First-principles data

1. La2Cu3Sn6 in Cmcm: DFT (r2SCAN) resistivity times mean free path along worst axis 53.3 ×10⁻¹⁶ Ω m²
2. TiAuZnAl in Pmmm: DFT (r2SCAN) resistivity times mean free path along worst axis 22.9 ×10⁻¹⁶ Ω m²
3. La<sub>3</sub>MgO in Pmmm: r²SCAN+rVV10 resistivity times mean free path along worst axis 19.3 ×10⁻¹⁶ Ω m²
4. K3NaMg2F9 in P-3m1: DFT (r2SCAN) resistivity times mean free path along worst axis 103 ×10⁻¹⁶ Ω m², spin polarisation of current -100 %
5. La<sub>3</sub>RuIn in P-1: DFT (r2SCAN) resistivity times mean free path along worst axis 40.4 ×10⁻¹⁶ Ω m², spin polarisation of current 12 %
6. La<sub>3</sub>Zn<sub>2</sub>Ge<sub>2</sub> in Immm: DFT (r2SCAN) resistivity times mean free path along worst axis 203 ×10⁻¹⁶ Ω m²
7. BaPdCu<sub>2</sub>Ga<sub>4</sub> in R-3m: DFT (r2SCAN) resistivity times mean free path along worst axis 56.4 ×10⁻¹⁶ Ω m²
8. Sc2Pd3Ag4 in C2/m: DFT (r2SCAN) resistivity times mean free path along worst axis 14.8 ×10⁻¹⁶ Ω m²
9. Mn<sub>2</sub>CrAl in P4/mmm: DFT (r2SCAN) resistivity times mean free path along worst axis 14.5 ×10⁻¹⁶ Ω m², spin polarisation of current 40 %
10. Hf<sub>3</sub>Cu<sub>2</sub>Zn<sub>4</sub> in C2/m: DFT (r2SCAN) resistivity times mean free path along worst axis 14.6 ×10⁻¹⁶ Ω m²
11. RhPt<sub>8</sub>Al<sub>2</sub> in C2/m: DFT (r2SCAN) resistivity times mean free path along worst axis 21.2 ×10⁻¹⁶ Ω m²
12. NbPt<sub>9</sub>In<sub>2</sub> in P4/mmm: DFT (r2SCAN) resistivity times mean free path along worst axis 28.2 ×10⁻¹⁶ Ω m²
13. Ti<sub>2</sub>ZnO in Cmcm: DFT (r2SCAN) resistivity times mean free path along worst axis 85.5 ×10⁻¹⁶ Ω m²
14. VWRh<sub>2</sub> in P4/mmm: DFT (r2SCAN) resistivity times mean free path along worst axis 6.58 ×10⁻¹⁶ Ω m²
15. SrAuZn<sub>3</sub> in I4mm: DFT (r2SCAN) resistivity times mean free path along worst axis 20.0 ×10⁻¹⁶ Ω m²
16. MgRhZn2 in P4/mmm: DFT (r2SCAN) resistivity times mean free path along worst axis 9.69 ×10⁻¹⁶ Ω m²
17. CoPd<sub>2</sub>Te<sub>6</sub> in P-31m: r²SCAN+rVV10 resistivity times mean free path along worst axis 25.4 ×10⁻¹⁶ Ω m²
18. Y<sub>3</sub>Rh<sub>7</sub>Ge<sub>4</sub> in C2/m: DFT (r2SCAN) resistivity times mean free path along worst axis 37.8 ×10⁻¹⁶ Ω m²
19. Ti<sub>5</sub>RhZn<sub>4</sub> in P4/mmm: DFT (r2SCAN) resistivity times mean free path along worst axis 55.3 ×10⁻¹⁶ Ω m²
20. YPtGa6 in P4/mmm: DFT (r2SCAN) resistivity times mean free path along worst axis 25.3 ×10⁻¹⁶ Ω m²
21. La2MgZn3Ge4 in P-4m2: DFT (r2SCAN) resistivity times mean free path along worst axis 62.2 ×10⁻¹⁶ Ω m²
22. HfTa<sub>2</sub>Sb in Cmcm: DFT (r2SCAN) resistivity times mean free path along worst axis 75.5 ×10⁻¹⁶ Ω m²
23. CuNiSe4 in C2/m: DFT (r2SCAN) resistivity times mean free path along worst axis 24.2 ×10⁻¹⁶ Ω m²
24. PdPt<sub>14</sub>As in Amm2: DFT (r2SCAN) resistivity times mean free path along worst axis 7.64 ×10⁻¹⁶ Ω m²